Simulation summary

1. CoSi(100) (P213) on Pd2B(010) (Pnnm): r²SCAN+rVV10 work of separation 2.79 J/m², shortest distance across 1.98 Å, contact potential 0.0147 eV
2. LaRh(010) (Cmcm) on AgGaSe2(110) (I-42d): r²SCAN+rVV10 (remark: this method failed a lab check: work of separation) work of separation 1.71 J/m²
3. Cd(0001)–rhombohedral oxyfluoride-type YOF(0001) interface: r²SCAN+rVV10 (remark: this method failed a lab check: a work of adhesion's change between two substrates) work of separation 0.370 J/m², work of adhesion (at most twice the metal's surface energy) 0.372 J/m², contact angle 101 degrees
4. CsN3(110) (I4/mcm) on BaTiO3(210) (P4mm): r²SCAN+rVV10 work of separation 0.963 J/m², shortest distance across 2.76 Å, interface dipole -2.30 eV
5. BaI2(001) (Pnma) on Ge(111) (Fd-3m): r²SCAN+rVV10 work of separation 0.594 J/m², shortest distance across 2.83 Å, interface dipole -1.00 eV
6. Ba2ZnSb2(110) (Ibam) on RbSmO2(10-14) (R-3m): r²SCAN+rVV10 work of separation 0.504 J/m², shortest distance across 2.50 Å, interface dipole 0.656 eV
7. Ba4As2O(001) (I4/mmm) on Sr2B2O5(001) (P21/c): r²SCAN+rVV10 work of separation 1.01 J/m², shortest distance across 2.56 Å, interface dipole 0.501 eV
8. NiAl(110) (Pm-3m) on KNdS2(10-14) (R-3m): r²SCAN+rVV10 (remark: this method failed a lab check: work of separation) work of separation 0.954 J/m²
9. Sr3SnO(110) (Pm-3m) on CuAl(11-2) (C2/m): r²SCAN+rVV10 work of separation 1.23 J/m², shortest distance across 2.68 Å, contact potential -2.47 eV
10. Zr3Al3C5(0001) (P63/mmc) on Mg(0001) (P63/mmc): r²SCAN+rVV10 work of separation 1.84 J/m², shortest distance across 2.81 Å, contact potential -0.609 eV
11. NiGe(011) (Pnma) on CaCd2As2(10-11) (P-3m1): r²SCAN+rVV10 (remark: this method failed a lab check: work of separation) work of separation 1.12 J/m²
12. PtS2(0001) (P-3m1) on Sb2Te3(0001) (R-3m): r²SCAN+rVV10 work of separation 0.283 J/m², shortest distance across 3.42 Å, interface dipole 0.471 eV